formula & space group & case & functional & result \\
\hline
Ni$_5$Rh$_2$O$_8$ & P-1 & - & r2SCAN+U & B$_0$ 186 GPa \\
In$_3$Te$_2$Se$_2$ & C2/m & neutral Te vacancy defect & r2SCAN+rVV10 & total magnetic moment change ΔM upon vacancy formation 0.00 Bohr magnetons \\
In4Sn3Ta3S20 & P1 & (001) surface & DFT-r2SCAN & specific surface energy 0.03 J/m2 \\
ZrNiPd$_2$ & P6$_3$/mmc & - & DFT-r2SCAN & atomic volume 15.0 Å^3/atom \\